Computed values

V5Ni in P2/m, +0.5% biaxial strain in the (001) plane | HSE06 | density of states within about 0.2 eV of the Fermi level: 0.817 states/eV per atom | energy relative to the unstrained cell: 0.518 meV/atom | mean in-plane stress, positive in tension: 1.169 GPa
LaPt3Al2 in P6/mmm | r²SCAN | density of states within about 0.2 eV of the Fermi level: 0.303 states/eV per atom
orthorhombic Pt3Rh in #47 | r2SCAN+D3(BJ)-ATM | density of states within about 0.2 eV of the Fermi level: 1.770 states/eV per atom | mean Fermi velocity: 3.294 10⁵ m/s | Drude plasma energy (mean over directions): 7.829 eV | resistivity times mean free path, ρλ (mean over directions): 3.631 10⁻¹⁶ Ω m² | energy relative to the Pm-3m structure: 3.88 meV/atom
tetragonal ZnSc2Hf3 in #123 | PBEsol | density of states within about 0.2 eV of the Fermi level: 1.110 states/eV per atom | shear modulus (Hill average): 41.83 GPa | Young's modulus (Hill average): 108.6 GPa | elastic constant C11: 139.5 GPa | elastic constant C12: 55.77 GPa | elastic constant C13: 73.68 GPa
tetragonal BiIn in #129 | r2SCAN+rVV10 | density of states within about 0.2 eV of the Fermi level: 0.246 states/eV per atom
hcp Pb in #194, relaxed from C2/m | BEEF-vdW | density of states within about 0.2 eV of the Fermi level: 0.608 states/eV per atom | mean Fermi velocity: 10.59 10⁵ m/s
hexagonal MoZr2HfN4 in #187 | vdW-DF3-opt2 | density of states within about 0.2 eV of the Fermi level: 0.517 states/eV per atom
SnGe5C2 in R3m, -0.75% biaxial strain in the (0001) plane | r²SCAN | density of states within about 0.2 eV of the Fermi level: 0.057 states/eV per atom | energy relative to the unstrained cell: 1.253 meV/atom | mean in-plane stress, positive in tension: -1.445 GPa
monoclinic Au2Ca4SbP in #10, keeping the Ca4Au2AsP lattice | PBEsol | density of states within about 0.2 eV of the Fermi level: 0.235 states/eV per atom
BaCu2Sb2 in P4/nmm | OFR2 | density of states within about 0.2 eV of the Fermi level: 0.353 states/eV per atom
rhombohedral TaVC2 in #166 | PBEsol | density of states within about 0.2 eV of the Fermi level: 0.403 states/eV per atom | mean Fermi velocity: 4.957 10⁵ m/s | Drude plasma energy (mean over directions): 5.423 eV | Drude plasma energy (in the basal plane): 5.638 eV | Drude plasma energy (along c): 4.965 eV | resistivity times mean free path, ρλ (mean over directions): 9.209 10⁻¹⁶ Ω m²
GaTa2C MAX phase, under biaxial strain of -2.4% in the (0001) plane | r2SCAN+rVV10 | density of states within about 0.2 eV of the Fermi level: 0.323 states/eV per atom | energy relative to the unstrained cell: 17.41 meV/atom | mean in-plane stress, positive in tension: -8.771 GPa
orthorhombic NbWSiGe in #25 | r2SCAN+rVV10 | density of states within about 0.2 eV of the Fermi level: 0.522 states/eV per atom
orthorhombic VSi2 in #63 | PBEsol | density of states within about 0.2 eV of the Fermi level: 0.556 states/eV per atom
HfAs in P4/nmm | LDA | density of states within about 0.2 eV of the Fermi level: 0.441 states/eV per atom | mean Fermi velocity: 6.312 10⁵ m/s
cubic MoVTa2 in #225 | AM05+SOC | density of states within about 0.2 eV of the Fermi level: 1.294 states/eV per atom